First-principles data

The reaction 2 Sb (top layer) → Sb2(g) + a dimer vacancy (desorption of a group V dimer) at the two atoms of one dimer (bare Sb and bare Sb) on GaAs(001)-β2(2×4), clean (dimer in the top layer, surface cell of 2.55 nm²) was studied in HSE06-D3(BJ)//r2SCAN+rVV10 (remark: not checked against measurements), where its reaction energy to the separated products equals 4.37 eV.
Within PBEsol on HSE06 geometries, the Ti<sub>Hf</sub>–V<sub>O</sub> complex in HfO<sub>2</sub> (hafnium oxide) in Pca2<sub>1</sub> (charge -1, spin 1/2, on the O site with 4 Hf at a mean 2.18 Å, about C1 symmetry, nucleus: O with 1 Ti at 2.09 Å and 3 Hf at 2.15 to 2.27 Å, 2.09 Å from the atom with the most spin) (remark: the electron may be partly the host's own; the sign means little, as η is near 1) is found to have a ¹⁷O quadrupolar coupling constant C<sub>Q</sub> of 0.99 MHz.
The Sr<sub>La</sub>–V<sub>O</sub> complex in hexagonal lanthanum oxide in P-3m1 (charge-state-specific ground-state geometry) was studied in DFT-HSE06 (remark: the supercell may bias an open shell's anisotropy; not checked against measurements), where its Fermi level above E<sub>V</sub> at which the stable charge state changes between 0 and -1, for a hydrostatic volume change of -1.5% equals 4.390 eV, its Fermi level above E<sub>V</sub> at which the stable charge state changes between 0 and -1, for a hydrostatic volume change of +1.5% equals 4.302 eV, its (0/-1) charge transition level above the VBM at -2% biaxial strain in the (001) plane equals 4.299 eV, its (0/-1) charge transition level above the VBM at +2% biaxial strain in the (001) plane equals 4.278 eV, its ε(0/-1) − E<sub>VBM</sub> for the lowest-energy orientation under [100] uniaxial stress at -1% strain equals 4.310 eV and its ε(0/-1) − E<sub>VBM</sub> for the lowest-energy orientation under [100] uniaxial stress at +1% strain equals 4.329 eV.
Within ωB97M-V/SMD//B3LYP-D4, Si-N bond breaking in silicon nitride (modeled by the cluster Si(NH<sub>2</sub>)(OH)<sub>2</sub>-NHSiH<sub>3</sub>) by an aqueous etchant of HF plus H<sub>3</sub>PO<sub>4</sub> (3 extra explicit H2O, [preassociated etchant] = 1 M, associative mechanism) (remark: this method missed its lab check; no saddle was found, so a constrained structure stands in for it) is found to have a Gibbs free energy of TS6 (Si-N bond cleavage) relative to the separated reactants at 25 °C of -33.8 kJ/mol.
Within DFT-HSE06, V<sub>Ga</sub> in gallium antimonide-I (charge-state-specific ground-state geometry) (remark: not checked against measurements) is found to have a ΔE<sub>f</sub> (q = -3, E<sub>F</sub> = E<sub>VBM</sub>) at a hydrostatic volume change ΔV/V<sub>0</sub> = -1.5% of -117 meV, a ΔE<sub>f</sub> (q = -3, E<sub>F</sub> = E<sub>VBM</sub>) at a hydrostatic volume change ΔV/V<sub>0</sub> = +1.5% of 97 meV, an E<sub>f</sub>(ε) − E<sub>f</sub>(0) for charge state q = -3 with E<sub>F</sub> at the VBM, biaxial strain ε = -2% in the (001) plane, most favorable orientation of -450 meV, an E<sub>f</sub>(ε) − E<sub>f</sub>(0) for charge state q = -3 with E<sub>F</sub> at the VBM, biaxial strain ε = +2% in the (001) plane, most favorable orientation of -301 meV, a strain-induced shift in formation energy for the lowest-energy defect orientation, uniaxial stress along [110], -1% strain, q = -3, E<sub>F</sub> = E<sub>VBM</sub> of -226 meV and a strain-induced shift in formation energy for the lowest-energy defect orientation, uniaxial stress along [110], +1% strain, q = -3, E<sub>F</sub> = E<sub>VBM</sub> of -67 meV.
Within r2SCAN+rVV10, a supported Zn_2 cluster on 1L SnS<sub>2</sub> (1T polytype) (no reaction with the surface) (remark: this method missed its lab check; the flat form isn't level) is found to have an energy of the heaped or upright form relative to the flat-lying form of -0.38 eV.
Within LAK on r2SCAN geometries, an O atom (bonded to 3 Ga; 2.68 Å from the defect) at an O vacancy (charge +2; the missing O was bonded to 3 Ga; nearest metals Ga at 1.9 Å, Ga at 2.1 Å, Ga at 2.4 Å, Ga at 3.5 Å and Ga at 3.5 Å) in amorphous Ga<sub>2</sub>O<sub>3</sub> (remark: such values missed their lab check; a learned potential made the glass) is found to have a ¹⁷O quadrupolar coupling constant C_Q of 5.53 MHz.
Within ωB97M-V/SMD//B3LYP-D4, the aqueous oxidation of the Si-As bond of SiH2(OH)-AsH2 (a cluster model of arsenic-doped silicon) by peracetic acid with HF (stepwise oxidation by 1 molar preassociated etchant with 3 added explicit waters) (remark: this method missed its lab check; the change with temperature is unreliable) is found to have a Gibbs free energy barrier at 80 °C (largest rise from the reactants or any preceding minimum) of 98.8 kJ/mol and a log10 of the pseudo-first-order Eyring rate constant per bond in s⁻¹ at 80 °C and 1 mol/L preassociated etchant of -1.7.
a near-interface interstitial H atom in the Al<sub>2</sub>SiO<sub>5</sub>-on-GaN(0001) stack (N-face (000-1) GaN/amorphous Al<sub>2</sub>SiO<sub>5</sub> interface 2, 2.8 Å on the a-Al<sub>2</sub>SiO<sub>5</sub> side, bonded to 1 O in charge state +1, to 1 Al in charge state -1) was studied in DFT-HSE06 (remark: one site in one model), where its net spin moment of the cell at charge +1 equals 0.00 μ_B, its shortest interatomic distance from the H atom to a bonded neighbour, O, charge state +1 equals 1.001 angstrom and its q<sub>IAO</sub>(H), charge state +1 equals 0.39 e.
an O vacancy near the interface of orthorhombic HfO2(100) on amorphous SiO2 (5.8 Å into the orthorhombic HfO2 from interface 1, at a site bonded to 3 Hf) was studied in DFT-HSE06 (remark: one site in one model; this method missed its lab check), where its vertical charge transition level (+1 → 0, at the charge-+1 geometry) above the valence band edge of orthorhombic HfO<sub>2</sub> equals 5.08 eV, its Franck-Condon shift in the final state of the +1 → 0 charge transition equals 0.99 eV, its vertical charge transition level (0 → +1, at the charge-0 geometry) above the valence band edge of orthorhombic HfO<sub>2</sub> equals 3.05 eV, its Franck-Condon shift in the final state of the 0 → +1 charge transition equals 1.05 eV and its total mass-weighted displacement, +1/0 equals 3.7 amu^½ Å.
As at the Al site near the cation-terminated In<sub>0.5</sub>Ga<sub>0.5</sub>As(001) interface with Al<sub>2</sub>O<sub>3</sub> on top (1.5 Å into the amorphous Al2O3 from interface 1, the upper cation-terminated (001) face of In0.5Ga0.5As against Al2O3, at a site bonded to 4 O) was studied in DFT-HSE06 (remark: one site in one model), where its net spin moment of the cell at charge -1 equals 1 μ_B, its shortest interatomic distance from the As atom to a bonded neighbour, O, charge state -1 equals 1.732 angstrom, its q<sub>IAO</sub>(As), charge state -1 equals 1.31 e and its Hirshfeld spin population of the most spin-polarized atom, In, charge state -1 equals 0.30 μ_B.
the aqueous cleavage of the Ge-O bond of GeH(SiH3)2-OH (a cluster model of SiGe) by acid hydrolysis with H3O⁺ (3 further explicit waters, etchant at 1 mol/L, associative path) was studied in LC-ωPBE-D3(BJ)/SMD//B3LYP-D4 (remark: this method missed its lab check; in ωB97M-V/SMD it lies below a neighboring minimum, so is no barrier from that side), where its first transition-state free energy with respect to infinitely separated reactants (germanium–oxygen bond formation and hydrogen transfer, 25 °C) equals 19.8 kJ/mol.
the reactant adduct in the vapor-phase protolysis step RuF5 + HI → RuF4I + HF (quartet) was studied in ωB97X-D3(BJ), where its S − S(separated reactants) at 298 K and 1 bar equals -126.4 J/(mol K), its sum of Hirshfeld atomic charges Σq over the fragment from reactant 1 equals -0.34 e and its summed atomic spin populations Σρ_spin of the reactant 1 fragment equals 3.01.
Within DFT-r2SCAN, zirconium at the coincidence-lattice interface of iridium (111) with the oxygen-terminated (0001) face of α-quartz SiO<sub>2</sub> (solute coverage 1 atom per 0.83 nm², 13:4 coincidence cell, 13.9° rotation, SiO<sub>2</sub> strained -0.4% and -0.4%) (remark: this method missed its lab check; an idealized interface, with no sites tried inside the SiO2; the partner has distorted; may depend strongly on the coverage; the fracture surfaces are metastable; the bare oxygen-rich face may have a lower form) is found to have a Rice-Wang embrittlement energy per solute atom, signed negative for embrittlers and positive for cohesion enhancers, solute ending up on the Ir fracture surface of 3.42 eV and a segregation-induced change in ideal work of fracture per unit area, solute ending up on the Ir fracture surface of 0.66 J/m².
AlCl3* → AlCl2* + Cl* on Al/Ni-terminated NiAl(110) with 3.7 (Cp) per nm² already adsorbed (1.64 nm² cell) was studied in RPBE//rev-vdW-DF2 (remark: the saddle has no imaginary mode on a rigid slab; it binds differently on the clean surface; the clean surface's cell may differ in width), where its change in apparent activation energy relative to the clean surface, both measured from the gas phase equals 1.92 eV.
an MFM capacitor at 0 V (ferroelectric: Pca21 HfO<sub>2</sub> (001), both electrodes: Co-terminated CoSi<sub>2</sub> (001)) (8 cation planes thick, fluorite-type CoSi2 strained to fit the film, abrupt single-domain model, polarization counted from cubic fluorite, polarized from bottom to top, with one O moved from the film's outermost layer into the electrode at the bottom interface, one per 52 Å², neutral cell) was studied in r2SCAN+rVV10 (remark: this method missed its lab check; the electrode is strained by up to 5.6%), where its ΔE for O transfer (film → electrode) equals 2.94 eV.
a single palladium adatom at an A-type step, with its square microfacet, on Os(0001) was studied in transition-state theory on r2SCAN+rVV10 (remark: this method missed its lab check on barriers), where its k<sub>edge</sub> per path for hopping along the step foot (T = 25 °C) equals 3.9 s⁻¹, its k<sub>edge</sub> per path for hopping along the step foot (T = 100 °C) equals 1100 s⁻¹, its k<sub>edge</sub> per path for hopping along the step foot (T = 250 °C) equals 650000 s⁻¹ and its k<sub>edge</sub> per path for hopping along the step foot (T = 400 °C) equals 2.2e+07 s⁻¹.
Within r2SCAN-D4/SMD//B3LYP-D4, HF<sub>2</sub>⁻-induced rupture of the Si–C bond of SiF<sub>3</sub>-CH<sub>2</sub>CH<sub>2</sub>SiH<sub>3</sub> (a molecular model of SiC or SiCO) in aqueous media (3 extra explicit H2O, [etchant] = 1 M, associative pathway) (remark: this method missed its lab check; the change with temperature is unreliable; B3LYP-D4 and ωB97M-V disagree, so the saddle may be misplaced) is found to have a log10 of the Eyring rate constant per bond (s⁻¹) at 80 °C and 1 M etchant of -2.2.
A gain peak (mostly the C-H stretch of CH2 bonded to C and N) in the infrared difference spectrum (after less before, reacting groups only, field normal to the surface, 20 cm-1 line width) of the step O-H* + SiMe3(NC4H8) → O-SiMe2(NC4H8)* + CH4 on hydroxylated (101) face of α-cristobalite SiO<sub>2</sub> with 4.9 OH nm⁻² present as single silanols (slab model with a cell area of 1.6 nm²) was studied in r2SCAN+rVV10 (remark: not checked against measurements; the product may have lower forms), where its increase in infrared intensity per cell (equivalent single line of the same height) equals 31 km/mol.
Within r2SCAN+rVV10, Zr_1 on Mo(211) (remark: this method missed its lab check on barriers; the program warned about an electronic state; the slab's magnetism may be an artefact) is found to have an E<sub>exch</sub>, barrier for swapping with a top-layer atom of 1.571 eV.
Within DFT-PBEsol, Mn substituting for Al at the coincidence interface of NiAl(110) with N-terminated wurtzite AlN(000-1) (one solute atom per 0.93 nm², matched at 8:11 surface cells, rotated by 12.4°, AlN strained by 3.7% and -2.7%) (remark: the same calculation in r2SCAN missed its lab check; an idealized interface, with no sites tried inside the AlN; the conductor would break within itself first; includes a transfer of charge that parted faces wouldn't have) is found to have a solute-induced change in the work of separation per solute atom in the Rice-Wang model, solute on the AlN side after fracture (negative = embrittling) of -0.83 eV.
The etch step *NiBr + *Br → NiBr2(g) (the Ni is an adatom, and takes Br from the terrace) on Ni(111) with 4.8 Br/nm² on the terrace (in-plane supercell area: 0.83 nm2) was studied in r2SCAN+rVV10 (remark: not checked against measurements; another form of the site takes a further ligand with no barrier), where its reaction energy with the products still adsorbed equals -0.43 eV.
a freestanding rutile-type TiO<sub>2</sub> (P42/mnm) nanosheet with (100) faces and a thickness of 6 cation layers (2×2 cell, 1 × (O → 2 Cl) on each face, 54 Å² cell) was studied in PBEsol on r2SCAN+rVV10 geometries (remark: not checked against measurements; these methods wrongly put other TiO2 phases below rutile), where its energy relative to the bulk rutile (P42/mnm) phase and free HCl and H<sub>2</sub>O at 0 K equals 174.0 meV per cation.
O-site Cl in amorphous In-Zn mixed oxide ([In]:[Zn] = 1:3) (O site, pre-defect nearest-neighbor distances 2.08 Å (In), 2.11 Å (In), 2.15 Å (Zn), 2.35 Å (In)) was studied in DFT-HSE06 (remark: a learned potential made the glass; not checked against measurements; one site in one model; includes a lasting rearrangement of the glass), where its Fermi level, counted upwards from the conduction band minimum, at which the ion takes two electrons and parts into a neutral O vacancy and a distant ion (charge +1) equals 0.36 eV.